Compound, Symmetry, Case, Functional, Remark, Result, measured
NbSi6Ta2, "C222, orthorhombic", -, MACE-MPA-0 (machine-learned potential), -, cell volume per atom 14.5 Å^3/atom, -
MoSSe3W, "Pmn21, orthorhombic", -0.5% biaxial strain in the (010) plane, PBE+D3(BJ), -, distance from W to its farthest first-shell neighbor 2.528 angstrom; relative change in the (010) interplanar spacing 0.195 %, -
BaCuFeO5Y, "P4mm, tetragonal", -, PBEsol, -, unit-cell edge length a 3.856 angstrom; lattice constant c 7.543 angstrom; volumetric mass density 6.303 g/cc; mean nearest-neighbour distance 2.059 angstrom, "a = 3.867, c = 7.656 Å"
CuSn4, "Ccce, orthorhombic", +1.5% biaxial strain in the (010) plane, PBE, -, cell volume per atom 25.1 Å^3/atom, -
HfMo2N3, P-3m1, -, PET-OMAD-S (machine-learned potential), -, ΔHf -0.80 eV per atom, -
GaGe2ScTe5, "P3m1, trigonal", -, rev-vdW-DF2, -, volumetric mass density 5.897 g/cc; mean nearest-neighbour distance 2.836 angstrom; unit-cell edge length a 4.105 angstrom; lattice constant c 17.33 angstrom; mean Sc-site bond distance (CN = 6) 2.919 angstrom, -
AlGaNP, "Pmm2, orthorhombic", -, PET-MAD-S 1.6 (machine-learned potential), -, ΔHf -0.62 eV per atom, -
YInB2N4, Cm, at 10 GPa, MACE-MPA-0 (machine-learned potential), without LO-TO splitting, highest-frequency Γ mode without LO–TO splitting 1294 cm^-1, -
SrCdAlSi2, P3m1, -, PBE, -, density of states N(E) averaged over approximately EF ± 0.2 eV 0.408 states/eV per atom, -
MgSe2Zn, "P3m1, trigonal", -, PET-OMat-S (machine-learned potential), -, cell volume per atom 25.3 Å^3/atom, -
Al2GaO6Sc, "P-3m1, trigonal", -, PBE, -, C13 121.9 GPa; C33 319.9 GPa; C44 123.2 GPa; Poisson's ratio from the Hill-averaged bulk and shear moduli 0.282; longitudinal sound velocity vl (polycrystalline) 8.770 km s⁻¹; shear sound speed (polycrystalline) 4.835 km s⁻¹, -
As2S2Te, I41md, -, MACE-MPA-0+D3(BJ) (machine-learned potential), -, frequency of the lowest Γ-point optical mode (negative values denote imaginary frequencies) -30.46 cm^-1, -